Simulation summary

m-HfO2, Nb_Hf-Sn_Hf complex, charge -2, spin 1/2, about C1 symmetry, nucleus: Hf with 7 O at 2.06 to 2.26 Å, 3.42 Å from the atom with the most spin by DD-PBE0 on HSE06 geometries (remark: hardly checked against measurements for such a metal; the isotropic part lacks core polarization) => isotropic component of the ¹⁷⁷Hf hyperfine tensor 7.18 MHz, ¹⁷⁷Hf dipolar HFC A_dip (A∥ = A_iso + 2A_dip) 0.17 MHz